Within transition-state theory on HSE06-D3(BJ)//r²SCAN+rVV10 with a ωB97M-V cluster correction, the reaction O-H* + WF6 → O-WF5* + HF (first ligand exchange) on α-quartz SiO2(0001) with 9.7 geminal silanols per nm² (lateral cell size 1.44 nm²) (remark: r2SCAN+rVV10 missed its lab check on barriers; a lower path may exist) is found to have a log10 of the rate constant of crossing the barrier in s⁻¹ (from the adsorbed state, 300 °C) of 3.7 and a log10 of the rate constant of crossing the barrier in s⁻¹ (from the adsorbed state, 400 °C) of 4.7.